First-principles data

We ran DFT-PBEsol on HgBiAs(112̄0) surface [No. 160] (4.0-Å-thick slab) and found that its ⟨d_NN⟩ is 2.723 angstrom, its height difference between the highest and lowest nuclei in the film is 1.927 angstrom and its min. internuclear distance is 2.698 angstrom. We ran DFT-r2SCAN on MgScGa(101̄0) surface [No. 194] (16.4-Å-thick slab) and found that its ⟨d_NN⟩ is 2.803 angstrom, its height difference between the highest and lowest nuclei in the film is 15.19 angstrom and its min. internuclear distance is 2.740 angstrom. We ran DFT-PBEsol on the (110) surface of MgFeIr2 [Fm-3m] (4.3 Å film) and found that its ⟨d_NN⟩ is 2.517 angstrom, its height difference between the highest and lowest nuclei in the film is 3.206 angstrom and its min. internuclear distance is 2.445 angstrom. We ran DFT-r2SCAN on Hg₅S₂Se₂Te(100) surface [No. 119] (8.7-Å-thick slab) and found that its ⟨d_NN⟩ is 2.579 angstrom, its height difference between the highest and lowest nuclei in the film is 7.376 angstrom and its min. internuclear distance is 2.490 angstrom. When MoCoGe(001) surface [No. 62] (6.9-Å-thick slab) is calculated with DFT-r2SCAN, the ⟨d_NN⟩ is 2.381 angstrom, the height difference between the highest and lowest nuclei in the film is 5.997 angstrom and the min. internuclear distance is 2.275 angstrom. We ran DFT-PBEsol on MnFe₄PtNi₂(010) surface [No. 8] (6.8-Å-thick slab) and found that its ⟨d_NN⟩ is 2.389 angstrom, its height difference between the highest and lowest nuclei in the film is 5.852 angstrom and its min. internuclear distance is 2.260 angstrom. We ran DFT-r2SCAN on CaZnSn(101̄0) surface [No. 186] (8.0-Å-thick slab) and found that its ⟨d_NN⟩ is 2.824 angstrom, its height difference between the highest and lowest nuclei in the film is 6.936 angstrom and its min. internuclear distance is 2.645 angstrom. We ran HSE06+D3 on a sheet of Mo2SSeTe2 [Cm] (1 layer) and found that its ⟨d_NN⟩ is 2.508 angstrom, its thickness between the outermost atoms is 3.789 angstrom, its unit-cell edge length a is 3.339 angstrom and its unit-cell edge length b is 5.745 angstrom. We ran DFT-r2SCAN on Ta₃Mn(110) surface [No. 123] (6.6-Å-thick slab) and found that its ⟨d_NN⟩ is 2.644 angstrom, its height difference between the highest and lowest nuclei in the film is 4.448 angstrom and its min. internuclear distance is 2.511 angstrom. We ran DFT-r2SCAN on Au₃SbBi₂(100) surface [No. 63] (20.4-Å-thick slab) and found that its ⟨d_NN⟩ is 2.857 angstrom, its height difference between the highest and lowest nuclei in the film is 18.28 angstrom and its min. internuclear distance is 2.796 angstrom. When TiWMoAl(110) surface [No. 216] (4.4-Å-thick slab) is calculated with DFT-r2SCAN, the ⟨d_NN⟩ is 2.538 angstrom, the height difference between the highest and lowest nuclei in the film is 2.824 angstrom and the min. internuclear distance is 2.483 angstrom. When the (010) surface of Hf2NbAl [Cmcm] (9.9 Å film) is calculated with DFT-r2SCAN, the ⟨d_NN⟩ is 2.863 angstrom, the height difference between the highest and lowest nuclei in the film is 7.802 angstrom and the min. internuclear distance is 2.820 angstrom. We ran DFT-r2SCAN on SnHgS₂(112̄0) surface [No. 164] (10.9-Å-thick slab) and found that its ⟨d_NN⟩ is 2.618 angstrom, its height difference between the highest and lowest nuclei in the film is 9.779 angstrom and its min. internuclear distance is 2.358 angstrom. We ran DFT-r2SCAN on Ta₂MoCo(110) surface [No. 123] (8.9-Å-thick slab) and found that its ⟨d_NN⟩ is 2.589 angstrom, its height difference between the highest and lowest nuclei in the film is 6.696 angstrom and its min. internuclear distance is 2.449 angstrom. When InAuNiSn(010) surface [No. 12] (6.2-Å-thick slab) is calculated with DFT-r2SCAN, the ⟨d_NN⟩ is 2.579 angstrom, the height difference between the highest and lowest nuclei in the film is 4.220 angstrom and the min. internuclear distance is 2.520 angstrom. When a (112̄0)-oriented film of TaCo₂NiSi₅ (film thickness ~8 Å, plane indexed on the ordered lattice, Pt replacing the outermost Co atoms) is calculated with DFT-PBEsol, the ⟨d_NN⟩ is 2.323 angstrom, the thickness between the outermost atoms is 6.101 angstrom and the nearest-neighbour separation between a substitutional atom and the host film is 2.400 angstrom. When the (100) surface of LaPtGa2Al [Imm2] (4.3 Å film) is calculated with DFT-r2SCAN, the ⟨d_NN⟩ is 2.597 angstrom, the height difference between the highest and lowest nuclei in the film is 2.735 angstrom and the min. internuclear distance is 2.450 angstrom. We ran DFT-HSE06 on MgSnFeF₆(100) surface [No. 5] (10.5-Å-thick slab) and found that its ⟨d_NN⟩ is 2.005 angstrom, its height difference between the highest and lowest nuclei in the film is 9.755 angstrom and its min. internuclear distance is 1.936 angstrom. We ran DFT-PBEsol on Co₇Ge₃(100) surface [No. 12] (12.0-Å-thick slab) and found that its ⟨d_NN⟩ is 2.350 angstrom, its height difference between the highest and lowest nuclei in the film is 10.84 angstrom and its min. internuclear distance is 2.308 angstrom. When HfRhAs(101̄0) surface [No. 189] (17.2-Å-thick slab) is calculated with DFT-r2SCAN, the ⟨d_NN⟩ is 2.576 angstrom, the height difference between the highest and lowest nuclei in the film is 15.86 angstrom and the min. internuclear distance is 2.467 angstrom. When the (010) surface of MgAgInSe3 [Cm] (8.5 Å film) is calculated with DFT-HSE06, the ⟨d_NN⟩ is 2.546 angstrom, the height difference between the highest and lowest nuclei in the film is 7.180 angstrom and the min. internuclear distance is 2.507 angstrom. When Pt₃Zn₂(110) surface [No. 123] (6.0-Å-thick slab) is calculated with DFT-r2SCAN, the ⟨d_NN⟩ is 2.632 angstrom, the height difference between the highest and lowest nuclei in the film is 4.242 angstrom and the min. internuclear distance is 2.587 angstrom. When Fe₅Ga(100) surface [No. 12] (10.4-Å-thick slab) is calculated with DFT-r2SCAN, the ⟨d_NN⟩ is 2.412 angstrom, the height difference between the highest and lowest nuclei in the film is 9.170 angstrom and the min. internuclear distance is 2.293 angstrom. We ran DFT-r2SCAN on the (010) surface of WAs2 [C2/m] (4.9 Å film) and found that its ⟨d_NN⟩ is 2.513 angstrom, its height difference between the highest and lowest nuclei in the film is 3.714 angstrom and its min. internuclear distance is 2.411 angstrom.